Computed values

hydroxylated wurtzite ZnO(0001), with 5.6 bridging OH per nm², reaction O-H* + Ta(NMe2)5 → O-Ta(NMe2)4* + HNMe2 (first ligand exchange), 1.08 nm² cell
functional: HSE06-D3(BJ)//r2SCAN+rVV10
remark: r2SCAN+rVV10 missed its lab check on barriers; the path ends above the lowest product, and the step's own rise may be far lower; the polar slab has an unscreened field
max(Ej − Ei) over all states i and later states j of the reaction path, including the desorbed state: 1.15 eV

hydroxylated monoclinic ZrO2(-111), with 4.5 bridging OH per nm², reaction O-H* + O-Zr(NEt2)3* → (O)2Zr(NEt2)2* + HNEt2 (later ligand exchange; following O-H* + Zr(NEt2)4 → O-Zr(NEt2)3* + HNEt2; the grafted Zr is bonded to two O of the surface), 1.33 nm² cell
functional: r2SCAN+rVV10
remark: this method missed its lab check on barriers; other bonds change too; the path ends above the lowest product, and the step's own rise may be far lower
overall barrier Eb (biggest climb from any state to a downstream state, up to and including desorption): 1.30 eV

β-ZrF4(-111), ligand transfer F* + Ga(NMe2)3 → NMe2* + GaF(NMe2)2, which hands NMe2 to a top Zr atom (originally bonded to 6 F), 1.80 nm² cell
functional: r2SCAN+rVV10
remark: this method missed its lab check on barriers; a higher saddle may lie on the way; a lower path may exist; a more strongly bound state lies off this path
largest cumulative energy rise from any state to a later one on the reaction and desorption pathway: 1.72 eV

hydroxylated α-cristobalite SiO2(101) with 4.9 single silanols per nm², reaction O-H* + Co(MeCp)2 → O-Co(MeCp)* + MeCpH (first ligand exchange), 1.63 nm² cell
functional: rev-vdW-DF2//r2SCAN+rVV10
remark: r2SCAN+rVV10 missed its lab check on barriers; a spin crossing wasn't calculated; its electronic state is in doubt
max(Ej − Ei) over all states i and later states j of the reaction path, including the desorbed state: 2.15 eV

hydroxylated α-Al2O3(0001), with 15.3 bridging OH per nm², reaction O-AlMeCl* + H2O2 → O-AlCl(OMe)* + H2O (oxidant's insertion; following O-H* + AlMe2Cl → O-AlMeCl* + CH4; the grafted Al is bonded to one O and two OH of the surface), 1.37 nm² cell
functional: HSE06-D3(BJ)//r2SCAN+rVV10
remark: not checked against measurements
overall barrier Eb (biggest climb from any state to a downstream state, up to and including desorption): 0.94 eV

O diffusion into the Ni/Si-terminated NiSi(010) surface, axes b < a < c, 1.7 O atoms/nm², from its most stable site on the surface to that up to 2.15 Å deep
functional: rev-vdW-DF2
remark: not checked against measurements; a whole plane shifted sideways, so it may depend on the slab's size; a lower route may have been missed
overall energy barrier without zero-point correction: 3.46 eV

LiF(100), ligand transfer F* + SiHCl(CH3)2 → Cl* + SiHF(CH3)2, which hands Cl to a top Li atom (originally bonded to 5 F), 1.18 nm² cell
functional: r2SCAN+rVV10
remark: this method missed its lab check on barriers; the product has a lower form; the saddle covers only part of the step
largest cumulative energy rise from any state to a later one on the reaction and desorption pathway: 1.97 eV

Ru(10-10) with a terrace F density of 1.1 per nm², etch step *RuO3 + *F → RuO3F(g) (the Ru is an adatom, and takes F from the terrace), 0.92 nm² cell
functional: r2SCAN+rVV10
remark: not checked against measurements; r2SCAN+rVV10's magnetism here may be an artefact; the open-shell product is less sure
largest cumulative energy rise from any state to a later one on the reaction and desorption pathway: 7.70 eV

H diffusion into the Al/Ru-terminated RuAl(110) surface, the most weakly bound atom of an adsorbed layer of 10.5 H atoms/nm² (8 per cell), with the others left on the surface, from its most stable site up to 2.15 Å deep to that 2.15 to 4.3 Å deep
functional: BEEF-vdW on rescaled rev-vdW-DF2 geometries
remark: not checked against measurements
overall energy barrier without zero-point correction: 0.12 eV

outward S diffusion at Si-terminated C54 TiSi2(111), axes a < b < c, 1.5 S atoms/nm², from its most stable site up to 2.15 Å deep to that on the surface
functional: BEEF-vdW on rescaled rev-vdW-DF2 geometries
remark: not checked against measurements; the clean surface is partly reconstructed; a host atom moved far off its site; metastable, as a structure with a displaced host atom lies lower; the saddle leads to a state with a displaced host atom
overall energy barrier without zero-point correction: 0.31 eV

S diffusion toward the bulk at the Si-terminated IrSi(011) surface, axes b < a < c, 1.3 S atoms/nm², from its most stable site on the surface to that up to 2.15 Å deep
functional: BEEF-vdW on rescaled rev-vdW-DF2 geometries
remark: not checked against measurements; a whole plane shifted sideways, so it may depend on the slab's size; a lower route may have been missed; the saddle leads to a state with a displaced host atom
overall energy barrier without zero-point correction: 4.33 eV

HfF4(100) with an extra HfF4 formula unit, ligand transfer F* + SiHCl(CH3)2 → Cl* + SiHF(CH3)2, which hands Cl to the added Hf atom (originally bonded to 6 F), 1.52 nm² cell
functional: HSE06-D3(BJ)//r2SCAN+rVV10
remark: r2SCAN+rVV10 missed its lab check on barriers; a more strongly bound state lies off this path
largest cumulative energy rise from any state to a later one on the reaction and desorption pathway: 0.80 eV

amorphous AlOF, ligand transfer F* + SiCl(CH3)3 → Cl* + SiF(CH3)3, which hands Cl to a top Al atom (originally bonded to 4 F and 2 O), 1.39 nm² cell
functional: RPBE//r2SCAN+rVV10
remark: r2SCAN+rVV10 missed its lab check on barriers; a more strongly bound state lies off this path; one site of one small amorphous model; the starting site has a lower form
largest cumulative energy rise from any state to a later one on the reaction and desorption pathway: 1.70 eV

sixfold-coordinated site on ScF3(100), ligand transfer F* + Hacac → acac* + HF, which hands acac to a top Sc atom (originally bonded to 6 F), 1.62 nm² cell
functional: ωB97M-V//r2SCAN+rVV10
remark: r2SCAN+rVV10 missed its lab check on barriers; a higher saddle may lie on the way; a lower path may exist; a more strongly bound state lies off this path; the barrier may be largely the molecule's release from another site; the saddle covers only part of the step
largest cumulative energy rise from any state to a later one on the reaction and desorption pathway: 0.96 eV

H diffusion toward the bulk at the Rh(100) surface, the most weakly bound atom of an adsorbed layer of 10.4 H atoms/nm² (6 per cell), with the others left on the surface, from its most stable site on the surface to that up to 2.15 Å deep
functional: r2SCAN+rVV10 on rescaled rev-vdW-DF2 geometries
remark: not checked against measurements; the saddle leads to a state with another adatom moved
overall energy barrier without zero-point correction: 1.13 eV

unpassivated GaP(110) surface, etch step *PH2 + *PH → *P + PH3(g) (PH3 forming from PH2 and a neighbouring PH; once the site has reacted with 3 HCl), 1.25 nm² cell
functional: RPBE//r2SCAN+rVV10
remark: not checked against measurements; a better way to the gas may need less; the initial surface may have a lower form
max(E_later − E_earlier) over all pairs of states on the reaction pathway, desorption included: 1.64 eV

H diffusion toward the bulk at the Cu(100) surface, the most weakly bound atom of an adsorbed layer of 10.2 H atoms/nm² (6 per cell), with the others left on the surface, from its most stable site on the surface to that up to 2.15 Å deep
functional: r2SCAN+rVV10 on rescaled rev-vdW-DF2 geometries
remark: not checked against measurements; metastable, as a structure with another adatom moved lies lower; a lower minimum on the outer side makes the barrier from there higher; the saddle leads to a state with another adatom moved
overall energy barrier without zero-point correction: 0.41 eV

inward diffusion of H at the Si/Ti-terminated TiSi(210) surface, axes b < c < a, 1.0 H atoms/nm², from its most stable site up to 2.15 Å deep to that 2.15 to 4.3 Å deep
functional: r2SCAN+rVV10 on rescaled rev-vdW-DF2 geometries
remark: not checked against measurements
overall energy barrier without zero-point correction: 0.92 eV

GaF3(01-12) with an extra GaF3 formula unit, ligand transfer F* + Hhfac → hfac* + HF, which hands hfac to the added Ga atom (originally bonded to 6 F), 2.01 nm² cell
functional: ωB97M-V//r2SCAN+rVV10
remark: r2SCAN+rVV10 missed its lab check on barriers; a bond has opened before the start, over an unknown barrier; a lower path may exist; a more strongly bound state lies off this path; a surface atom is also pulled from its site; the barrier may be largely the molecule's release from another site
largest cumulative energy rise from any state to a later one on the reaction and desorption pathway: 0.80 eV

bare (111) surface of cubic bixbyite Y2O3, etch step *OH + *OH → *O + H2O(g) (H2O forming from OH and a neighbouring OH; once the site has reacted with 2 HBr), 1.94 nm² cell
functional: RPBE//r2SCAN+rVV10
remark: not checked against measurements; a better way to the gas may need less; the initial surface may have a lower form; the saddle may be that of another motion
max(E_later − E_earlier) over all pairs of states on the reaction pathway, desorption included: 2.72 eV

amorphous Ta2O5 with a surface OH density of 4.7 nm⁻², etch step *Ta + *OH + HCl(g) + H2O(g) → *Ta-Cl + H2O(g) + H2O(g) (HCl turning OH into H2O, with H2O as the proton's relay), at a site with one Ta that starts bonded to O at 1.90, O at 1.90, O at 1.90, O at 2.04, O at 2.09 and O at 2.10 Å, 1.27 nm² cell
functional: HSE06-D3(BJ)//r2SCAN+rVV10
remark: not checked against measurements; a better way to the gas may need less; a higher saddle may lie on the way; one patch of a glass that a learned potential made; the saddle covers only a later part of the step; the surface is metastable, as it has a lower form
max(E_later − E_earlier) over all pairs of states on the reaction pathway, desorption included: 1.86 eV

aminated monoclinic HfO2(001), with 3.8 bridging NH2 and 3.8 bridging OH per nm², reaction N-H* + SiH3(NiPr2) → N-SiH3* + HNiPr2 (first ligand exchange), 1.06 nm² cell
functional: HSE06-D3(BJ)//r2SCAN+rVV10
remark: r2SCAN+rVV10 missed its lab check on barriers; the path ends above the lowest product, and the step's own rise may be far lower
overall barrier Eb (biggest climb from any state to a downstream state, up to and including desorption): 1.42 eV

outward diffusion of B at the Si-terminated MnP-type RhSi(011) surface, axes b < a < c, 1.3 B atoms/nm², from its most stable site up to 2.15 Å deep to that on the surface
functional: RPBE on rescaled rev-vdW-DF2 geometries
remark: not checked against measurements; metastable, as a structure with a displaced host atom lies lower
overall energy barrier without zero-point correction: 0.65 eV

θ-TaN(0001), with a full layer of NH in the places of the next N, reaction N-Ta(NtBu)(NEt2)2* + H → N-Ta(NtBu)(NEt2)(NEtCHMe)* + H2 (hydrogen abstraction by a radical; following N-H* + Ta(NtBu)(NEt2)3 → N-Ta(NtBu)(NEt2)2* + HNEt2; the grafted Ta is bonded to one N of the surface), 0.89 nm² cell
functional: r2SCAN+rVV10
remark: not checked against measurements; its electronic state is in doubt; no saddle was found; the path ends above the lowest product, and the step's own rise may be far lower
max(Ej − Ei) over all states i and later states j of the reaction path, including the desorbed state: 0.05 eV

InF3(01-12), ligand transfer F* + SiCl3(CH3) → Cl* + SiFCl2(CH3), which hands Cl to a top In atom (originally bonded to 6 F), 1.17 nm² cell
functional: ωB97M-V//r2SCAN+rVV10
remark: r2SCAN+rVV10 missed its lab check on barriers; a more strongly bound state lies off this path
largest cumulative energy rise from any state to a later one on the reaction and desorption pathway: 0.34 eV

inward diffusion of B at the Nb(110) surface, 1.6 B atoms/nm², from its most stable site on the surface to that up to 2.15 Å deep
functional: BEEF-vdW on rescaled rev-vdW-DF2 geometries
remark: not checked against measurements
overall energy barrier without zero-point correction: 0.67 eV

inward diffusion of O at the Si-terminated tetragonal MoSi2(112) surface, the most weakly bound atom of an adsorbed layer of 9.7 O atoms/nm² (8 per cell), with the others left on the surface, from its most stable site on the surface to that up to 2.15 Å deep
functional: RPBE on rescaled rev-vdW-DF2 geometries
remark: not checked against measurements; the layer reconstructs the surface, and other reconstructions may be lower; metastable, as a structure with another adatom moved lies lower
overall energy barrier without zero-point correction: 1.47 eV

N out-diffusion at the Ti(0001) surface, 1.9 N atoms/nm², from its most stable site up to 2.15 Å deep to that on the surface
functional: RPBE on rescaled rev-vdW-DF2 geometries
remark: the same calculation in rev-vdW-DF2 missed its lab check; magnetic, but relaxed without spin
overall energy barrier without zero-point correction: 1.18 eV

stepped H-terminated 4H-SiC(000-1) surface with bilayer-high steps, reaction H(g) + H* → H2(g) (abstraction by a radical) at a surface Si atom at a step's edge, 2.62 nm² cell
functional: rev-vdW-DF2//r2SCAN+rVV10
remark: r2SCAN+rVV10 missed its lab check on barriers; no saddle was found
max(Ej − Ei) over all states i and later states j of the reaction path, including the desorbed state: 0.07 eV

inward diffusion of O at the TiN(100) surface, 1.4 O atoms/nm², from its most stable site on the surface to that up to 2.15 Å deep
functional: BEEF-vdW on rescaled rev-vdW-DF2 geometries
remark: not checked against measurements
overall energy barrier without zero-point correction: 3.34 eV

hydroxylated anatase TiO2(001) with 4.7×10¹⁴ cm⁻² terminal OH groups, reaction O-H* + ZrCp(NMe2)3 → O-Zr(C5H5)(NMe2)2* + HNMe2 (first ligand exchange), 1.28 nm² cell
functional: HSE06-D3(BJ)//r2SCAN+rVV10
remark: r2SCAN+rVV10 missed its lab check on barriers; no saddle was found; the barrier from the intact adsorbed state is unknown
max(Ej − Ei) over all states i and later states j of the reaction path, including the desorbed state: 0.11 eV

outward diffusion of O at the Al-terminated γ-TiAl(110) surface, indices of the four-atom cell, the most weakly bound atom of an adsorbed layer of 10.2 O atoms/nm² (7 per cell), with the others left on the surface, from its most stable site 2.15 to 5 Å deep to that up to 2.15 Å deep
functional: rev-vdW-DF2
remark: not checked against measurements
overall energy barrier without zero-point correction: 0.97 eV
ΔE_ZPE (transition state minus initial state): -0.03 eV
rate prefactor ν at 300 °C: 8.2e+12 s⁻¹